At the vdW-DF level, half-Heusler TiRhBi shows a CBM effective mass of 0.70 m_e.

According to TM, FrAgCu<sub>2</sub>Se<sub>2</sub> in C2/m, monoclinic (-1% (010) biaxial strain) has a volume of 30 A^3/atom.

According to LDA, Ba<sub>4</sub>PtP in P2/m, monoclinic (-0.5% (010) biaxial strain) has a DOS within ~0.2 eV of E<sub>F</sub> of 0.693 states/eV per atom.

According to AM05, Sr<sub>3</sub>MgO in Pm-3m, cubic (remark: doubtful) has a DOS within ~0.2 eV of E<sub>F</sub> of 0.736 states/eV per atom.